Computed values

4H-SiC, C(i)-F(i) associate, 4H polytype, charge -2, spin 1/2, about Cs symmetry, nucleus: C with 4 Si at 1.86 to 1.95 Å, 2.74 Å from the atom with the most spin, mean of 2 alike by PBEsol on HSE06 geometries → isotropic ¹³C hyperfine coupling a 11.1 MHz, axial ¹³C hyperfine coupling b (A∥ = a + 2b) 1.60 MHz, net spin on the atom (in its Voronoi cell) 0.017 electrons